Computed values

Formula	Space group	System	Theory	Result
Sc3PdGa5	P-62m	-	GGA-PBEsol	elastic modulus C33 181.0 GPa; elastic modulus C44 87.67 GPa; polycrystalline Poisson's ratio ν (Hill average) 0.232
TiSn3S2Se6	-	Te incorporated on the S sublattice (next to 2 Sn and 1 Ti) in a sheet, 25% Te doping	HSE	theoretical largest Eg near the Fermi energy 0.679 eV; theoretical ε(lowest unoccupied) − ε(highest occupied) 0.679 eV
Cr3Si-type Mo3Pt	-	Si incorporated on the Pt sublattice, 1-in-8 replacement	HSE	substitution energy E_sub -1.25 eV
Ba3OS2	P-3m1	-	B1WC	theoretical largest Eg near the Fermi energy 3.055 eV; theoretical ε(lowest unoccupied) − ε(highest occupied) 3.055 eV
Cd3Zn3S4Se2	C2	-	Stillinger-Weber (force field)	bulk modulus 69 GPa
Hf2VSe3Te3	Cm	-	r2SCAN+D3(BJ)	mean layer spacing 6.535 angstrom
hexagonal sodium phosphide	-	neutral vacant Na site (9-fold site), 24-atom supercell	BLYP	total spin magnetic moment of the cell 0.985 μ_B; largest on-site spin moment 0.271 μ_B
SrCaAg	C2/m	(001) facet, 7.2 Å thin film	r²SCAN	average nearest-neighbor distance 3.049 angstrom; film thickness t from the outermost nuclear positions 5.971 angstrom; smallest interatomic separation 2.872 angstrom
IrCo6Pt	Pmmm	neutral Co-on-Ir antisite, 32-atom cell	GGA-PBEsol	near-Fermi-level density of states (DOS, window half-width ≈ 0.4 eV) 1.248 states/eV per atom; DOS spin polarization near EF -41.10 %; total spin magnetic moment of the cell 43.91 μ_B; largest on-site spin moment 1.773 μ_B
Ta2V3Co	R-3m	neutral vacant vanadium site, 24-atom supercell	r²SCAN	near-Fermi-level density of states (DOS, window half-width ≈ 0.4 eV) 1.027 states/eV per atom
Cu2MoSe4	P-42m	two-dimensional crystal, thickness 1 layer	HSE	ionisation energy 5.84 eV
β-ferrous sulfate	-	neutral H interstitial, 48-atom supercell	GGA-PBEsol	theoretical ε(lowest unoccupied) − ε(highest occupied) 0.000 eV
Sn4Ge3Si5	Pmm2	neutral vacant Ge site (site 2 of 3), 24-atom supercell, elemental reference states	MACE-MPA-0 (machine-learned potential)	E_form 0.68 eV
Hf2TiSi2	P4/mbm	(100) facet, 10.1 Å thin film	HSE	WF 3.70 eV
YGa3	C2/m	neutral Y-on-Ga antisite (10-fold site), 36-atom cell	r²SCAN	average outward breathing displacement of the defect's nearest neighbours 0.105 angstrom; displacement d_max of the most displaced host atom 0.399 angstrom
ZrTiPt2Si2	Pmc21	(010) surface, 14.9 Å film	r2SCAN+SOC	WF 3.87 eV